Calculated properties

The (11-20) surface of CsKPtCl3Br3 (R3m) (11.2 Å film) was studied in PBEsol, where its E_vac − E_CBM equals 5.0 eV.

Within MS2, a freestanding sheet of HfSSe (P3m1) (number of layers: 1) (remark: doubtful) is found to have an E_vac − E_CBM of 5.0 eV.

Within PBE, the (11-20) face of alumina (Al2O3) (R-3) (thickness t = 4.8 Å) is found to have an E_vac − E_CBM of 3.5 eV. When Al2O3 (amorphous) is measured, the electron affinity is 3 eV.

The (001) surface of moganite (SiO2) (C2/c) (10.3 Å film) was studied in LDA, where its E_vac − E_CBM equals 4.7 eV. When SiO2 (amorphous) is measured, the electron affinity is 0.9 eV (300 K, approximate).

The (110) face of ordered Ge0.5Si0.5O2 (I41md) (thickness t = 8.6 Å) was studied in LDA, where its E_vac − E_CBM equals 5.9 eV.

The (11-20) face of ordered In0.5Al0.5Sb (R3m) (thickness t = 4.4 Å) was studied in PBEsol, where its E_vac − E_CBM equals 3.6 eV.

The (110) face of ordered PbS0.5Se0.5 (P4mm) (thickness t = 18.4 Å) was studied in LDA, where its E_vac − E_CBM equals 4.0 eV.

The (010) face of Ga2AlAs3 (Imm2) (thickness t = 18.1 Å) was studied in PBE+rVV10L, where its E_vac − E_CBM equals 4.3 eV.

Within LAK, a freestanding sheet of tantalum iridium telluride (TaIrTe4) is found to have an E_vac − E_CBM of 4.4 eV.

The (010) face of In2GaAsSb2 (Imm2) (thickness t = 20.2 Å) was studied in PBEsol (remark: doubtful: the k-points may have missed a band edge, or a crossing of bands), where its E_vac − E_CBM equals 4.5 eV.

Within LDA, N incorporated on the S sublattice (NS) in a sheet of Pt3SSe5 (1 out of 4) (remark: doubtful) is found to have an E_vac − E_CBM of 5.2 eV.

The (100) face of Al6P3Sb2As (C2) (thickness t = 18.4 Å) was studied in PBEsol, where its E_vac − E_CBM equals 4.5 eV.

Within r²SCAN, a freestanding sheet of tungsten diselenide (WSe2) is found to have an E_vac − E_CBM of 3.7 eV.

Within r2SCAN+D4, a freestanding sheet of orthorhombic antimony selenide (Pnma) (number of layers: 1) is found to have an E_vac − E_CBM of 4.3 eV. When Sb2Se3 (Pnma) is measured, the electron affinity is 4.15 eV.

Within PBEsol, the (010) face of ordered Ga0.5Al0.5As (Cm) (thickness t = 6.0 Å) is found to have an E_vac − E_CBM of 4.5 eV.

A sheet of W2Te3S (Cm) (2 layers) was studied in r²SCAN (remark: doubtful), where its E_vac − E_CBM equals 3.8 eV.

Within PBEsol, the (010) face of ordered Mg0.4Zn0.6Te (R3m) (thickness t = 4.4 Å) is found to have an E_vac − E_CBM of 3.0 eV.

Within PBE, the (11-20) surface of hexagonal diamond Si (P63/mmc) (3.8 Å film, hydrogen-capped) is found to have an E_vac − E_CBM of 2.6 eV.

The (010) face of Ga2AlP2As (Cm) (thickness t = 7.8 Å) was studied in PBE0@PBE, where its E_vac − E_CBM equals 3.6 eV.

The (001) surface of orthorhombic CaTiO3 (Pnma) (8.0 Å film) was studied in PBEsol, where its E_vac − E_CBM equals 3.9 eV.

The (110) face of HfSnS4 (Imma) (thickness t = 10.3 Å) was studied in r²SCAN, where its E_vac − E_CBM equals 5.0 eV.

A freestanding sheet of ordered W0.5Mo0.5O3 (Amm2) (number of layers: 1) was studied in LAK (remark: doubtful), where its E_vac − E_CBM equals 7.9 eV.

Within PBEsol, the (10-11) face of GaAlO3 (R-3) (thickness t = 16.1 Å) is found to have an E_vac − E_CBM of 4.4 eV.

A slab model of the (100) surface of magnesium metasilicate (MgSiO3) (with a thickness of about 10 Å, orientation given in the ordered crystal's own axes) was studied in PBE, where its E_vac − E_CBM equals 3.2 eV.

The (001) surface of rock-salt ScN (Fm-3m) (11.2 Å film) was studied in vdW-DF2, where its E_vac − E_CBM equals 3.6 eV.

The (100) face of rutile-type zirconia (thickness t = 9.7 Å) was studied in LDA, where its E_vac − E_CBM equals 3.9 eV. Experimentally, ZrO2 (phase not stated) has an electron affinity of 2.4 eV.

Within PBEsol, the (11-20) face of ordered ZnS0.5Te0.5 (P3m1) (thickness t = 4.0 Å) is found to have an E_vac − E_CBM of 3.0 eV.

The (001) face of La2SO6 (C2/c) (thickness t = 16.1 Å) was studied in PBE, where its E_vac − E_CBM equals 1.1 eV.

Within r²SCAN, the (11-20) face of wurtzite Si0.5Ge0.5 (3.9 Å slab, dangling bonds saturated with H) is found to have an E_vac − E_CBM of 2.4 eV.

A sheet of α-MoO3 (Pnma) (2 layers) was studied in optB88-vdW, where its E_vac − E_CBM equals 7.0 eV. Experiment gives MoO3 (Pnma) an electron affinity of 6.4 eV.

The (11-20) face of ordered Mg0.5Cd0.5Te (R3m) (thickness t = 9.3 Å) was studied in HSE06@PBE, where its E_vac − E_CBM equals 3.5 eV.

A sheet of W2MoS3Se3 (Cm) (1 layer) was studied in r2SCAN+rVV10 (remark: doubtful), where its E_vac − E_CBM equals 3.9 eV.